Simulation summary

a regular Si atom (as a self-trapping site) near the interface of amorphous HfO2 on amorphous SiO2 (2.9 Å into the amorphous SiO2 from interface 1, at a site bonded to 4 O, Fermi level at the VBM of amorphous HfO2) was studied in HSE06 (remark: one site in one model; a nearby site is lower; not converged with the cell's size; not checked against measurements), where its E_f(-2) vs. as-built neutral site equals 11.97 eV. a regular Si atom (as a self-trapping site) near the interface of HfO2/SiO2 on Si0.75Ge0.25(001) strained to Si (2.4 Å into the amorphous SiO2 from interface 1, the upper (001) face of Si0.75Ge0.25 against SiO2, at a site bonded to 4 O, Fermi level at the VBM of Si0.75Ge0.25) was studied in r2SCAN (remark: one site in one model; not checked against measurements), where its E_f(0) vs. as-built neutral site equals 0.00 eV.